First-principles data

* zinc blende gallium(III) phosphide (F$\bar{4}$3m), Zn-Cd pair ($\mathrm{Zn_{Ga}}$–$\mathrm{Cd_{Ga}}$), charge -1, spin 1/2, about Cs symmetry, nucleus: P with 4 Ga at 2.36 to 2.37 Å, 7.55 Å from the atom with the most spin: PBEsol on HSE06 geometries (remark: the isotropic part lacks core polarization; in a test radical the isotropic part was over 25% off the all-electron value) A$_{iso}$(³¹P) 11.8 MHz, ³¹P anisotropic hyperfine coupling constant b (A∥ = a + 2b) 11.0 MHz
* zircon-type hafnium orthosilicate, Ti-P pair ($\mathrm{Ti_{Hf}}$–$\mathrm{P_{Si}}$), charge -2, spin 1/2, about C1 symmetry, nucleus: P with 3 O at 1.56 to 1.59 Å and 1 Si at 2.30 Å, part of the defect, 2.95 Å from the atom with the most spin: PBEsol on HSE06 geometries (remark: the isotropic part lacks core polarization; in a test radical the isotropic part was over 25% off the all-electron value) A$_{iso}$(³¹P) 0.95 MHz, ³¹P anisotropic hyperfine coupling constant b (A∥ = a + 2b) 1.01 MHz
* zinc-blende InP (F-43m), Se on P's site next to a vacancy of In, charge -1, spin 1/2, about Cs symmetry, nucleus: P with 4 In at 2.56 to 2.58 Å, 4.06 Å from the atom with the most spin, mean of 2 alike: PBEsol on HSE06 geometries (remark: the isotropic part lacks core polarization; in a test radical the isotropic part was over 25% off the all-electron value) A$_{iso}$(³¹P) 29.2 MHz, ³¹P anisotropic hyperfine coupling constant b (A∥ = a + 2b) 17.8 MHz